Task: estimate the HSE06 on r²SCAN geometries result for a Zn atom (bonded to 4 O; to 5 O without the defect; 3.14 Å from the defect) at interstitial H (charge -1; as H on metal; nearest metals Zn at 1.6 Å, Zn at 2.0 Å, In at 2.7 Å, Ga at 2.8 Å and Zn at 3.1 Å) in amorphous InGaZnO₄ cooled from the melt at 270 K/ps (remark: such values missed their lab check; a learned potential made the glass; usually not the lowest form at this charge; includes a lasting rearrangement of the glass).
Answer: ⁶⁷Zn NMR quadrupolar coupling parameter C_Q -27.2 MHz